Calculated properties

Crystal, Space group, Method, Remark, Formation energy per atom [eV atom⁻¹]
monoclinic Ti8Ir2Ga, No. 12, r²SCAN+D3(BJ)+SOC, doubtful: it includes the strain energy of another functional's geometry, -0.53
monoclinic CdHgZn2Te3Se, No. 6, PBEsol, -, -0.35
Cd2SnO4, Pbam, LDA, -, -1.50
triclinic CsRbBi2O5, No. 1, AM05, -, -1.22
MoNiCu2, P4mm, r²SCAN+rVV10, -, 0.08
tetragonal LaAuO, No. 129, PBEsol, -, -2.20
monoclinic Hf2Ni2BiSb, No. 12, r²SCAN+D3(BJ), -, -0.42
BiB2O4F, P32, AM05, doubtful: it includes the strain energy of another functional's geometry, -2.24